HSE06 predicts that a defect pair of a magnesium substitutional on silicon and a scandium substitutional on silicon (Mg_Si–Sc_Si) in 4H-silicon carbide (4H polytype, charge 0, spin 3/2, on the hexagonal site of Si and the quasi-cubic site of Si, about Cs symmetry, nucleus: Si with 4 C at 1.82 to 1.88 Å, 3.95 Å from the atom with the most spin, mean of 2 alike) (remark: the ground state is unsure; the isotropic part lacks core polarization) has a Fermi-contact hyperfine coupling a for silicon-29 of 9.12 MHz and a ²⁹Si anisotropic hyperfine parameter b (with A∥ = a + 2b) of -0.56 MHz. DD-PBE0 on HSE06 geometries gives a defect pair of a substitutional gallium atom and a substitutional selenium atom (Ga_Si–Se_Si) in silicon (Si) (charge 0, spin 1/2, about C3v symmetry, nucleus: Si with 4 Si at 2.36 Å, 4.49 Å from the atom with the most spin, mean of 3 alike) (remark: probably depends on the cell's size; the isotropic part lacks core polarization) a Fermi-contact hyperfine coupling a for silicon-29 of -10.8 MHz and a ²⁹Si anisotropic hyperfine parameter b (with A∥ = a + 2b) of 0.06 MHz. r2SCAN on HSE06 geometries gives Mn on Si's site in zinc-blende SiGe (F-43m) (an ordered alloy, charge -1, spin 2, about Cs symmetry, nucleus: Si with 4 Ge at 2.37 to 2.41 Å, 3.95 Å from the atom with the most spin, mean of 2 alike) (remark: may be spin-contaminated; the isotropic part lacks core polarization) a Fermi-contact hyperfine coupling a for silicon-29 of -6.17 MHz and a ²⁹Si anisotropic hyperfine parameter b (with A∥ = a + 2b) of -0.41 MHz. r2SCAN on HSE06 geometries predicts that an iridium substitutional on silicon (Ir_Si) in alpha-quartz silicon dioxide (P3_221) (charge -1, spin 1, about C2 symmetry, nucleus: Si with 4 O at 1.60 to 1.63 Å, 3.03 Å from the atom with the most spin, mean of 2 alike) (remark: the isotropic part lacks core polarization) has a Fermi-contact hyperfine coupling a for silicon-29 of 0.31 MHz and a ²⁹Si anisotropic hyperfine parameter b (with A∥ = a + 2b) of -0.83 MHz. PBEsol on HSE06 geometries gives a palladium substitutional on silicon (Pd_Si) in β-silicon nitride (charge -1, spin 3/2, about Cs symmetry, nucleus: Si with 4 N at 1.68 to 1.74 Å, 3.09 Å from the atom with the most spin) (remark: the ground state is unsure; the isotropic part lacks core polarization) a Fermi-contact hyperfine coupling a for silicon-29 of 0.69 MHz and a ²⁹Si anisotropic hyperfine parameter b (with A∥ = a + 2b) of -0.41 MHz.